According to r²SCAN+rVV10, MnGe2Cl6 (C2/m) has a largest on-site spin moment of 4.509 μ_B.
At the DFT (PBEsol) level, a neutral Bi vacancy defect (Vac_Bi) in SrAgBiSe3 (P21/m) (24-atom cell) shows a computed largest eigenvalue gap in the neighborhood of the Fermi level of 1.336 eV and a computed energy gap between occupied and unoccupied states of 0.000 eV.
At the PBEsol+D3(BJ) level, a neutral Ag vacancy defect (Vac_Ag) in CsAgSe4 (P212121) (24-atom cell, from the pure elements) (remark: doubtful: it includes the strain energy of another functional's geometry) shows a defect formation enthalpy ΔHf of 1.0 eV.
At the HSE06 hybrid DFT level, MnGa3(100) surface (P42/mnm) (6.2 Å film) (remark: doubtful) shows a WF of 4.1 eV.